Within PBE+D3(BJ), InGaSSe [#156] (+2.4% biaxial strain parallel to (0001)) is found to have an energy difference ΔE with respect to the unstrained lattice of 8.209 meV/atom and a direction-averaged in-plane stress σ<sub>ip</sub> (positive for tension) of 2.082 GPa.